DFT results

- Cu on the Si site at the tetragonal WSi2(110)/Si-terminated 3C-SiC(111) coincidence interface, on the most loosely packed Si site, 0.71 nm²/solute, 4:9 matched surface cells, rotated 0.2°, SiC strained by -1.7%/-2.5%: DFT-r2SCAN (remark: not checked against measurements; an idealized interface, with no sites tried inside the SiC) segregation energy from a substitutional site in bulk WSi2 (negative if bound) 0.14 eV
- Mn substituting for Si at the tetragonal WSi2(110)/Ti-terminated TiN(111) coincidence interface, solute at the most compressed of the Si sites, 0.71 nm² of interface per solute, matching 4:9 surface unit cells, rotated 0.2°, TiN at 1.2% and 0.4% strain: DFT-r2SCAN (remark: not checked against measurements; an idealized interface, with no sites tried inside the TiN) segregation energy from a substitutional site in bulk WSi2 (negative if bound) 0.23 eV